mTASK predicts that 4H-SnS$_2$ [P6$_3$mc] (-2% [11$\bar{2}$0] uniaxial strain) has a median energy of optical transitions of 7.359 eV. DFT (PBEsol) gives α-NbO$_2$ [I4$_1$/a] (P = 3 GPa) a lowest q = 0 optical phonon frequency ν$_{opt}$ (minus sign if imaginary) of 65.45 cm-1. DFT (r2SCAN) predicts that ordered PbS$_{0.5}$Te$_{0.5}$ [C2/m] has a shortest interatomic distance involving Pb of 3.008 Å. MS2 predicts that Ti$_3$Ru$_2$Fe [P4/mmm] (P = 12 GPa) has a calculated band gap of 0.00 eV. optB88-vdW predicts that CsScZnF$_6$ [P312] has a calculated direct gap E$_g$,dir of 5.778 eV. SOGGA11 gives Pt$_3$PdSe$_8$ [P2/m] (remark: doubtful: it includes the strain energy of another functional's geometry) an energy relative to the R$\bar{3}$m ordering of -2.692 meV per atom. DFT (PBEsol) gives Cs$_2$BaSrTe$_2$F$_2$ [P4mm] (P = 1.5 GPa) an average volume per atom of 30.0 Å³/atom. DFT (PBEsol) gives Cr$_7$Pb [I4/mmm] (remark: doubtful; without LO-TO splitting) a highest Γ-point phonon frequency of 306 cm-1. PET-MAD-S 1.6 (machine-learned potential) gives YPd$_2$Al [P6$_3$/mmc] an E$_{form}$ of -0.97 eV/atom. hybrid DFT (HSE06) predicts that Co$_2$RuAl$_4$ [R3m] has a spin polarization near the Fermi level of 27.90 % and a maximum atom-resolved spin moment of 2.081 Bohr magnetons. DFT (r2SCAN) predicts that Al$_6$O [R$\bar{3}$m] (with the lattice vectors of Ga$_6$O) has a lowest q = 0 optical phonon frequency ν$_{opt}$ (minus sign if imaginary) of 82.69 cm-1. r2SCAN+rVV10 gives CaMgTi$_4$O$_{10}$ [Amm2] (remark: doubtful: it includes the strain energy of another functional's geometry) an E$_{form}$ of -3.26 eV/atom. DFT (r2SCAN) gives TaCoNiGa [P4$_2$/mmc] (remark: doubtful) a net magnetization of 0.31 μB/atom. r2SCAN+rVV10 gives C8H32B6CrO2 [P21/c] (at 1.5 GPa) (remark: not the ground state; doubtful: the cells may be in different spin or electronic states, so their differences needn't come from the stated change; without LO-TO splitting) a highest Γ-point phonon frequency of 3144 cm-1. r2SCAN+rVV10 predicts that Mo$_2$RhS$_2$Se$_4$ [P3m1] has a calculated band gap of 0.00 eV. DFT (PBEsol) gives TeSe$_3$O [P1] a CBM effective mass of 0.78 mₑ.